Simulation summary

Q: What does r2SCAN+rVV10 give for an O vacancy near the interface of monoclinic HfO2(001) on amorphous SiO2 (1.5 Å into the monoclinic HfO2 from interface 1, total charge 0, reaction: the O vacancy + H2 → 2 H on its cations) (remark: one path at one site in one model; the H2 is bound to the site; a doubtful saddle; no saddle lies above both ends; not checked against measurements)?
A: The energy of the transition state relative to the neutral site alone and H2 in the gas is -0.27 eV.

Q: What does r2SCAN+rVV10 give for an O vacancy near the interface of amorphous Al2O3 on amorphous InGaZn4O7 (1.4 Å into the amorphous InGaZn4O7 from interface 2, total charge 0, reaction: the O vacancy + H2 → 2 H on its cations) (remark: one path at one site in one model; not checked against measurements)?
A: The energy of the transition state relative to the neutral site alone and H2 in the gas is 1.31 eV and the energy of the final state relative to the neutral site alone and H2 in the gas is 0.11 eV.